## InGaSeTe (P3m1)
LDA results
lowest optical phonon at the zone centre (negative if imaginary): 18.25 cm⁻¹